Simulation summary

| compound | theory | remark | result |
|---|---|---|---|
| P42/nmc ZrO2(101) on P21/c Ba2Bi2O5(100) | r2SCAN+rVV10 with HSE06 band edges | - | valence band offset of the film with respect to the substrate -1.57 eV; conduction band offset of the film with respect to the substrate 1.39 eV |
| P6_3/mmc AgAlO2(10-10)/R-3m RbDyS2(10-14) interface | r2SCAN+rVV10 with HSE06 band edges | 4f levels left out | valence band offset of the film with respect to the substrate -0.65 eV; conduction band offset of the film with respect to the substrate -0.91 eV |
| I4/mmm OsAl2(001)/F-43m AlSb(100) interface | r2SCAN+rVV10 with HSE06 band edges | - | valence band offset of the film with respect to the substrate -0.19 eV; conduction band offset of the film with respect to the substrate -0.71 eV |
| F-43m BeTe(110)/P-4m2 AlInAs2(112) [zincblende (110)] interface | r2SCAN+rVV10 | not checked against measurements | valence band offset of the film with respect to the substrate -0.13 eV; conduction band offset of the film with respect to the substrate 0.78 eV |
| I4_1/amd HfSiO4(110)/Pnma GaO2H(100) interface | r2SCAN+rVV10 with HSE06 band edges | - | valence band offset of the film with respect to the substrate 0.36 eV; conduction band offset of the film with respect to the substrate 2.13 eV |
| I4_1/a SrAu2O4(110)/C2/c ZrMo2O8(001) interface | r2SCAN+rVV10 with HSE06 band edges | - | valence band offset of the film with respect to the substrate 1.37 eV; conduction band offset of the film with respect to the substrate 0.17 eV |
| F-43m AlAs(110)/F-43m CdS(110) interface | r2SCAN+rVV10 with HSE06 band edges | - | valence band offset of the film with respect to the substrate 0.92 eV |
| F-43m AlAs(110)/I-42d MgGeP2(101) interface | r2SCAN+rVV10 with HSE06 band edges | - | valence band offset of the film with respect to the substrate -0.02 eV; conduction band offset of the film with respect to the substrate -0.13 eV |